amorphous Al<sub>2</sub>O<sub>3</sub> surface bearing 7.2 OH groups per nm², H2 adsorbed on a full inhibitor layer of isopropanol (bound by iPrOH + OH* → C3H7O* + H2O; 3.6 per nm²), 1.11 nm² surface unit cell; rev-vdW-DF2//r2SCAN+rVV10 (remark: r2SCAN+rVV10 missed its lab check on layers' densities and losses; one patch of a glass that a learned potential made; the slab has a lower form); molecular adsorption energy (negative if bound): -0.09 eV
methylated amorphous SiO<sub>2</sub> with 2.8 Si-CH<sub>3</sub>/nm² and 1.4 OH/nm² (model of SiOCH), bis(ethylcyclopentadienyl)ruthenium adsorbed on a full inhibitor layer of (dimethylamino)trimethylsilane (bound by SiMe3(NMe2) + H* → SiC3H9* + C2H7N; 0.7 per nm²), 1.45 nm² surface unit cell; HSE06-D3(BJ)//r2SCAN+rVV10 (remark: not checked against measurements; one patch of a glass that a learned potential made; the slab may have a lower form); molecular adsorption energy (negative if bound): -0.82 eV
bare Cu(111), N,N-dimethylaniline adsorbed, 0.88 nm² cell; r2SCAN+rVV10; molecular adsorption energy (negative if bound): -1.32 eV
clean (110) surface of tungsten, Mo(CO)6 adsorbed, 1.13 nm² surface unit cell; RPBE//r2SCAN+rVV10 (remark: not checked against measurements; the adsorbed molecule has a nearly broken bond); molecular adsorption energy (negative if bound): -2.29 eV
clean (0001) surface of ruthenium, dicarbonyl(cyclopentadienyl)(ethyl)ruthenium adsorbed on a full inhibitor layer of aniline (bound by aniline → C6H6N* + ½ H2; 1.9 per nm²), less one molecule per cell,, 1.57 nm² surface unit cell; optB88-vdW//r2SCAN+rVV10 (remark: not checked against measurements); molecular adsorption energy (negative if bound): -2.66 eV
clean (110) surface of molybdenum, MoCl5 adsorbed on a full inhibitor layer of acetone (bound by acetone → C3H5O* + ½ H2; 4.6 per nm²), 1.54 nm² surface unit cell; rev-vdW-DF2//r2SCAN+rVV10 (remark: not checked against measurements; the adsorbed precursor is ionized, so this holds only at about one per cell); molecular adsorption energy (negative if bound): -1.45 eV
amorphous HfO<sub>2</sub> surface bearing 6.7 OH groups per nm², 1-hexene adsorbed, 1.19 nm² surface unit cell; r2SCAN+rVV10 (remark: not checked against measurements; one patch of a glass that a learned potential made); molecular adsorption energy (negative if bound): -0.88 eV
amorphous Si<sub>3</sub>N<sub>4</sub> with surface densities of 4.3 NH<sub>2</sub> and 4.3 NH per nm², H2 adsorbed on a full inhibitor layer of 1,2,4-triazole (bound by triazole + NH2* → C2H2N3* + NH3; 3.4 per nm²), 1.16 nm² surface unit cell; optB88-vdW//r2SCAN+rVV10 (remark: r2SCAN+rVV10 missed its lab check on layers' densities and losses; one patch of a glass that a learned potential made; the slab has a lower form); molecular adsorption energy (negative if bound): -0.14 eV
amorphous TiO<sub>2</sub> surface bearing 4.1 OH groups per nm², tetrakis(dimethylamido)hafnium adsorbed on a full inhibitor layer of aniline (bound by aniline + OH* → C6H6N* + H2O; 2.7 per nm²), 1.46 nm² surface unit cell; optB88-vdW//r2SCAN+rVV10 (remark: not checked against measurements; one patch of a glass that a learned potential made); molecular adsorption energy (negative if bound): -2.49 eV
TiN(111) with θ(O) = 1 at the next N sites and θ(H) = 1/3 on top of the O, dichlorobis(cyclopentadienyl)hafnium adsorbed, 0.93 nm² surface unit cell; r2SCAN+rVV10 (remark: not checked against measurements); molecular adsorption energy (negative if bound): -1.08 eV